Simulation summary

crystal	case	theory	remark	result
N(CH3)2 adsorption on Ni-terminated δ-Ni2Si(100), axes ordered b < a < c	-	RPBE//rev-vdW-DF2	the same calculation in rev-vdW-DF2 missed its lab check	formation energy w.r.t. CH4(g) + NH3(g) + H2(g) 2.21 eV
low-density amorphous InGaZnO4 (5.53 g/cm³) with one O atom replaced by Cl	at an O site originally bonded to In at 2.14 Å, In at 2.18 Å, In at 2.25 Å, In at 2.26 Å, Fermi level at the conduction band minimum, against ½Cl2 and ½O2	DD-PBE0	a learned potential made the glass; not checked against measurements; one site in one model; the ion has left its site, so it's more like an interstitial near a neutral vacancy	charged-state formation energy (q = -1) 1.28 eV
Cl on O's site in amorphous Ga2O3	at an O site originally bonded to Ga at 1.79 Å, Ga at 1.86 Å, Ga at 1.98 Å, Fermi level at the conduction band minimum, against ½Cl2 and ½O2	HSE06 hybrid DFT	a learned potential made the glass; not checked against measurements; one site in one model	charged-state formation energy (q = +1) 3.65 eV
adsorbed CH3CHCHC on Al/Sc-terminated Al3Sc(111)	-	optB88-vdW//rev-vdW-DF2	the same calculation in rev-vdW-DF2 missed its lab check	formation energy referenced to gas-phase CH4 and H2 3.76 eV
CH3CH(CH)CH3 adsorbate on γ-phase TiAl(110) with Al termination	-	optB88-vdW//rev-vdW-DF2	the same calculation in rev-vdW-DF2 missed its lab check	formation energy referenced to gas-phase CH4 and H2 2.43 eV
SiCl2F adsorbed on Si-terminated TiSi2(111) (Strukturbericht C54)	-	RPBE//rev-vdW-DF2	the same calculation in rev-vdW-DF2 missed its lab check	formation energy w.r.t. HF(g) + SiH4(g) + HCl(g) + H2(g) -2.54 eV
substitutional fluorine impurity (F_O) in an amorphous oxide of Ga and Zn in the atomic ratio 2:1	at an O site originally bonded to Ga at 1.82 Å, Ga at 1.84 Å, Zn at 1.95 Å, Fermi level at the conduction band minimum, against ½F2 and ½O2	HSE06 hybrid DFT	a learned potential made the glass; not checked against measurements; one site in one model; includes a lasting rearrangement of the glass	charged-state formation energy (q = +1) -0.25 eV; charged-state formation energy (q = -1) 0.47 eV
RhCl(PF3) adsorbed on Rh(111) with an O precoverage of 6.0 nm⁻²	1.01 nm² cell	rev-vdW-DF2	this method missed its lab check on clean surfaces	ΔE_form, energy zero set by solid Rh and HCl, HF, PH3 and H2 gases -2.31 eV; ΔE_ads relative to the clean surface (positive = weaker adsorption) 0.90 eV
CCC* on mixed Ru/Si-terminated RuSi(110) (CsCl structure)	-	RPBE//rev-vdW-DF2	the same calculation in rev-vdW-DF2 missed its lab check	formation energy referenced to gas-phase CH4 and H2 7.30 eV
SiHBr adsorbed on Mo(110)	-	r2SCAN+rVV10//rev-vdW-DF2	the same calculation in rev-vdW-DF2 missed its lab check; some starts fell apart, so it may be short-lived	formation energy w.r.t. SiH4(g) + HBr(g) + H2(g) -2.94 eV
CCHC adsorbed on Ru(0001) precovered with 3.9 O per nm²	1.02 nm² cell	RPBE//rev-vdW-DF2	the same calculation in rev-vdW-DF2 missed its lab check on clean surfaces	formation energy referenced to gas-phase CH4 and H2 4.93 eV; ΔE_ads relative to the clean surface (positive = weaker adsorption) 0.62 eV
substitutional nitrogen impurity (N_O) in an amorphous oxide of In and Zn in the atomic ratio 1:3	at an O site originally bonded to Zn at 1.93 Å, Zn at 2.02 Å, Zn at 2.03 Å, In at 2.11 Å, Fermi level at the conduction band minimum, against ½N2 and ½O2	HISS	a learned potential made the glass; not checked against measurements, and a related check on crystals missed; one site in one model	charged-state formation energy (q = +1) 5.75 eV; charged-state formation energy (q = -1) 3.42 eV